Calculated properties

Q: What does r2SCAN give for ordered Ge<sub>0.2</sub>Si<sub>0.8</sub>C (No. 82)?
A: The theoretical density is 3.827 g/cc, the mean nearest-neighbour distance is 1.893 Å, the unit-cell parameter a is 6.953 Å, the lattice constant c is 4.399 Å and the mean distance between the germanium site and the 4 closest atoms is 1.973 Å.

Task: estimate the r2SCAN result for LiGePSe (No. 160).
Answer: theoretical density 3.661 g/cc, mean nearest-neighbour distance 2.346 Å, unit-cell parameter a 3.840 Å, lattice constant c 20.20 Å and mean distance between the lithium site and the 4 closest atoms 2.434 Å

Task: estimate the r2SCAN result for VMo3 (P4/mmm).
Answer: theoretical density 9.373 g/cc, mean nearest-neighbour distance 2.691 Å, unit-cell parameter a 4.391 Å, lattice constant c 3.113 Å and mean distance between the molybdenum site and the 8 closest atoms 2.691 Å

Task: estimate the r2SCAN result for Ca<sub>2</sub>CdRbCsO<sub>4</sub> (No. 8).
Answer: theoretical density 4.389 g/cc, mean nearest-neighbour distance 2.401 Å, unit-cell parameter a 14.66 Å, lattice parameter b 3.659 Å, lattice constant c 7.106 Å and β angle of the conventional unit cell 109.5 °

Q: What does r2SCAN give for Au<sub>6</sub>Sn<sub>2</sub>Bi<sub>3</sub>Sb (gold tin bismuth antimonide) (No. 38)?
A: The theoretical density is 12.28 g/cc, the mean nearest-neighbour distance is 2.843 Å, the unit-cell parameter a is 5.806 Å, the lattice parameter b is 5.806 Å, the lattice constant c is 17.39 Å and the mean separation ⟨d⟩ between antimony and its 6 closest neighbors is 2.871 Å.

Q: What does r2SCAN give for InAuGe<sub>2</sub>O<sub>6</sub> (No. 146)?
A: The theoretical density is 8.582 g/cc, the mean nearest-neighbour distance is 1.953 Å, the unit-cell parameter a is 5.265 Å, the lattice constant c is 13.37 Å and the mean distance between the gold site and the 3 closest atoms is 2.260 Å.

Q: What does r2SCAN give for Sr<sub>2</sub>Bi<sub>2</sub>S<sub>7</sub> (strontium bismuth sulfide) (No. 74)?
A: The theoretical density is 4.657 g/cc, the mean nearest-neighbour distance is 2.707 Å, the unit-cell parameter a is 10.27 Å, the lattice parameter b is 10.84 Å, the lattice constant c is 10.47 Å and the average S-site bond length (first coordination sphere) is 2.626 Å.

Task: estimate the r2SCAN result for ordered AlP<sub>0.75</sub>Sb<sub>0.25</sub> (No. 121).
Answer: theoretical density 2.978 g/cc, mean nearest-neighbour distance 2.411 Å, unit-cell parameter a 5.652 Å, lattice constant c 11.27 Å and mean distance between the aluminum site and the 4 closest atoms 2.448 Å

Measurements on MgTiO3 (R-3) find a density of 3.85 g/cm³.
Q: What does r2SCAN give for orthorhombic perovskite MgTiO3 (Pnma)?
A: The theoretical density is 4.058 g/cc, the mean nearest-neighbour distance is 1.969 Å, the unit-cell parameter a is 5.273 Å, the lattice parameter b is 7.402 Å, the lattice constant c is 5.039 Å and the mean distance between the titanium site and the 6 closest atoms is 1.956 Å.

Q: What does r2SCAN give for K<sub>2</sub>TeBr<sub>4</sub>I<sub>2</sub> (No. 139)?
A: The theoretical density is 3.784 g/cc, the mean nearest-neighbour distance is 3.018 Å, the unit-cell parameter a is 7.716 Å, the lattice constant c is 11.49 Å and the mean separation ⟨d⟩ between potassium and its 12 closest neighbors is 3.927 Å.

Task: estimate the r2SCAN result for ordered Mg<sub>0.25</sub>Hg<sub>0.5</sub>Zn<sub>0.25</sub>S (No. 160).
Answer: theoretical density 5.478 g/cc, mean nearest-neighbour distance 2.435 Å, unit-cell parameter a 4.040 Å, lattice constant c 39.82 Å and mean distance between the magnesium site and the 4 closest atoms 2.450 Å

Task: estimate the r2SCAN result for Zr4AgCu (I422).
Answer: theoretical density 7.354 g/cc, mean nearest-neighbour distance 2.790 Å, unit-cell parameter a 6.864 Å, lattice constant c 5.141 Å and mean distance between the silver site and the 10 closest atoms 2.834 Å

Task: estimate the r²SCAN+rVV10 result for ReSSe (No. 12).
Answer: theoretical density 8.901 g/cc, mean nearest-neighbour distance 2.446 Å, unit-cell parameter a 13.07 Å, lattice parameter b 3.138 Å, lattice constant c 5.446 Å and β angle of the conventional unit cell 96.95 °

Q: What does PBEsol give for Ge<sub>7</sub>S<sub>5</sub>SeTe (No. 160)?
A: The theoretical density is 5.036 g/cc, the mean nearest-neighbour distance is 2.612 Å, the unit-cell parameter a is 3.846 Å, the lattice constant c is 67.58 Å and the mean distance between the germanium site and the 6 closest atoms is 2.751 Å.

Task: estimate the r2SCAN result for Co<sub>2</sub>Ge<sub>2</sub>Si (No. 164).
Answer: theoretical density 7.534 g/cc, mean nearest-neighbour distance 2.388 Å, unit-cell parameter a 3.922 Å, lattice constant c 4.818 Å and mean distance between the germanium site and the 11 closest atoms 2.612 Å

Task: estimate the r2SCAN result for ordered Hf<sub>2</sub>AlSi<sub>0.5</sub>Ge<sub>1.5</sub> (No. 8).
Answer: theoretical density 9.690 g/cc, mean nearest-neighbour distance 2.615 Å, unit-cell parameter a 6.973 Å, lattice parameter b 7.785 Å, lattice constant c 6.967 Å and β angle of the conventional unit cell 113.2 °

Q: What does r2SCAN give for Ti<sub>6</sub>Si<sub>2</sub>P (No. 189)?
A: The theoretical density is 4.518 g/cc, the mean nearest-neighbour distance is 2.554 Å, the unit-cell parameter a is 6.778 Å, the lattice constant c is 3.458 Å and the mean distance between the silicon site and the 9 closest atoms is 2.653 Å.

Q: What does r2SCAN give for Mg3Pt2Ag (P4/mmm)?
A: The theoretical density is 9.678 g/cc, the mean nearest-neighbour distance is 2.745 Å, the unit-cell parameter a is 3.033 Å, the lattice constant c is 10.65 Å and the mean distance between the platinum site and the 14 closest atoms is 2.924 Å.

Q: What does r2SCAN give for intermetallic YZnIn<sub>2</sub> (No. 123)?
A: The theoretical density is 7.125 g/cc, the mean nearest-neighbour distance is 3.162 Å, the unit-cell parameter a is 4.471 Å, the lattice constant c is 4.476 Å and the mean distance between the yttrium site and the 12 closest atoms is 3.163 Å.

Q: What does r2SCAN give for Nb2Ru2CN (Imm2)?
A: The theoretical density is 9.182 g/cc, the mean nearest-neighbour distance is 2.043 Å, the unit-cell parameter a is 4.268 Å, the lattice parameter b is 4.361 Å, the lattice constant c is 8.044 Å and the mean distance between the niobium site and the 3 closest atoms is 2.124 Å.

Q: What does r2SCAN give for Lu<sub>3</sub>C<sub>2</sub> (lutetium carbide) (No. 164)?
A: The theoretical density is 9.613 g/cc, the mean nearest-neighbour distance is 2.353 Å, the unit-cell parameter a is 3.513 Å, the lattice constant c is 8.871 Å and the average Lu-site bond length (first coordination sphere) is 2.424 Å.

Task: estimate the r2SCAN result for La<sub>2</sub>AsTe (No. 160).
Answer: theoretical density 6.187 g/cc, mean nearest-neighbour distance 3.109 Å, unit-cell parameter a 4.380 Å, lattice constant c 23.28 Å and mean distance between the lanthanum site and the 6 closest atoms 3.194 Å

Q: What does r2SCAN give for ZnHf<sub>4</sub>C<sub>2</sub>P (No. 187)?
A: The theoretical density is 10.99 g/cc, the mean nearest-neighbour distance is 2.420 Å, the unit-cell parameter a is 3.343 Å, the lattice constant c is 13.02 Å and the mean distance between the hafnium site and the 3 closest atoms is 2.303 Å.

Measurements on Ti3Sn (P63/mmc) find a density of 6 g/cm³.
Task: estimate the PBEsol result for Ti3Sn (P4/mmm).
Answer: theoretical density 6.261 g/cc, mean nearest-neighbour distance 2.906 Å, unit-cell parameter a 4.120 Å, lattice constant c 4.099 Å and mean distance between the titanium site and the 12 closest atoms 2.908 Å